Simulation summary

[PBE0] monoclinic Ga2O3, beryllium-on-gallium substitution paired with a zinc-on-gallium substitution (remark: the host may rearrange around Be_Ga–Zn_Ga(+1)): donor level (+1/0) above Ev = 0.93 eV
[r2SCAN+rVV10] (100) AlBa2S4 surface in P-1, S-terminated, with AlS beneath: surface energy γ = 0.5 J/m²
[DD-RSH-CAM] MgBaTe2O7 in Ama2, vacant tellurium site: triple donor level (+3/+2) above Ev = 1.56 eV, triple donor level (+3/+2) below Ec = 3.74 eV, double donor level (+2/+1) above Ev = 1.58 eV, double donor level (+2/+1) below Ec = 3.72 eV, donor level (+1/0) above Ev = 2.65 eV, donor ionization energy (+1/0) = 2.65 eV
[HSE] ordered Ga0.25Al1.75O3 in R-3, manganese-on-gallium substitution: ZPL energy for hole capture by the -1 charge state = 3.73 eV, relaxation energy E_rel (hole capture, initial charge -1) = 1.51 eV, average phonon energy for hole capture in charge state -1 = 74 meV, lower bound on the Huang–Rhys factor S for hole capture in charge state -1 = 20.4, classical barrier height Eb for nonradiative h⁺ capture at q = -1 = 0.82 eV, luminescence peak if a centre of charge -1 captures a hole radiatively = 2.22 eV
[r²SCAN] RuSbS in P21/c, (100) surface, ending in Sb over Ru, from the bulk band edges: electron affinity χ = 3.9 eV
[r²SCAN] (100) PtVTa6 surface in Pm-3, Ta-terminated, with Ta2V beneath and, on the other side, Ta2Pt-terminated, with Ta beneath: γ_avg = 2.83 J/m², directionally averaged mean tensile surface stress f = 2.5 N/m
[r2SCAN+rVV10 with HSE06 band edges] Bi3O2S3 in I4/mmm, fluorine-on-oxygen substitution (remark: further charges may be stable): donor level (+1/0) above Ev = 0.84 eV, donor ionization energy (+1/0) = 0.00 eV
[r²SCAN] ZnGaInO4 in P2/m, aluminum-on-zinc substitution paired with a nitrogen-on-oxygen substitution, chemically ordered alloy: lowest obtained energy ΔE_min at 3.79 Å defect spacing and charge 0, measured from the closest-pair configuration = 0.47 eV, lowest obtained energy ΔE_min at 3.85 Å defect spacing and charge 0, measured from the closest-pair configuration = 0.48 eV, lowest obtained energy ΔE_min at 4.04 Å defect spacing and charge 0, measured from the closest-pair configuration = 0.29 eV, lowest obtained energy ΔE_min at 5.02 Å defect spacing and charge 0, measured from the closest-pair configuration = 0.44 eV